[HSE06 on r2SCAN+rVV10 geometries] a free-standing (001) film of 4 cation layers cut from tetragonal (P42/nmc) HfO2, indexed on a 3.6 × 3.6 × 5.2 Å cell, bare (remark: this method missed its lab check; it may have no barrier to the lower form; only metastable; the k-mesh can miss a band edge): ionisation energy I from bulk Ev (mean of top and bottom faces) = 8.92 eV
[HSE06 on r2SCAN+rVV10 geometries] a free-standing (011) film of 8 cation layers cut from monoclinic (P21/c) ZrO2, at -3% biaxial strain, bare (remark: not checked against measurements; the k-mesh can miss a band edge): average ionization potential of the two surfaces = 7.97 eV, EA (average of both surfaces) = 2.60 eV, theoretical Eg (counting any surface states) = 5.37 eV
[r2SCAN+rVV10] a free-standing (101) film of 8 cation layers cut from polar orthorhombic (Pca21) Hf0.5Zr0.5O2, polar axis c, Hf and Zr in alternate planes, with 3 × (O replaced by 2 F) on each face per 37 Å² cell (remark: the same calculation in HSE06 missed its lab check; the k-mesh can miss a band edge): IP (bulk VBM, P⁺ surface) = 8.90 eV, IP (bulk VBM, P⁻ surface) = 9.86 eV
[r2SCAN+rVV10] freestanding (100)-oriented brookite (Pbca) TiO2 film 6 cation layers thick, hkl in the 9.2 × 5.4 × 5.1 Å cell setting, 1 H2O/28 Å² adsorbed on each face (remark: not checked against measurements; sensitive to the arrangement of H; the k-mesh can miss a band edge): average ionization potential of the two surfaces = 7.50 eV, EA (average of both surfaces) = 4.79 eV, theoretical Eg (counting any surface states) = 2.71 eV